Computed values

| Crystal | Symmetry | Case | Method | Remark | Interstitial O–vacancy binding energy without zero-point correction (positive = attractive) [eV] | O–vacancy binding energy (relative to interstitial O, positive for attraction, with r2SCAN ZPE correction) [eV] |
|---|---|---|---|---|---|---|
| RuSi | Pm-3m, no. 221 | O trapped at a vacancy of Si, O in 1-fold Si coordination | RPBE on rescaled r2SCAN geometries | not checked against measurements | 0.99 | 0.97 |
| Ti5Si3 | P6_3/mcm, no. 193 | O trapped at a vacancy of Ti, energetically most favorable Ti site, O adjacent to 5 Ti | r2SCAN+rVV10 on rescaled r2SCAN geometries | not checked against measurements; includes the vacancy's move to another kind of site; a site further from the vacancy may bind it more | -0.66 | -0.66 |
| TiAlN2 | I41/amd | O trapped at a vacancy of Al, O next to 2 Al and 3 Ti and 1 N, host N displaced off the lattice sites | PBEsol on rescaled r2SCAN geometries | not checked against measurements; a site further from the vacancy may bind it more; the lone vacancy reconstructs, with one Ti atom moved from its own site to a site of Al | -0.11 | -0.11 |
| PtAl2 | Fm-3m, no. 225 | O trapped at a vacancy of Al, 3-fold Al-coordinated O, one Pt atom transferred from the Pt to the Al sublattice | r2SCAN+rVV10 on rescaled r2SCAN geometries | not checked against measurements; a lower, broken-up form of the interstitial isn't counted | 1.03 | 1.03 |
| Mo3Si | Pm-3n, no. 223 | O trapped at a vacancy of Mo, O coordination: 1 Si + 2 Mo | r2SCAN+rVV10 on rescaled r2SCAN geometries | not checked against measurements | 2.18 | 2.21 |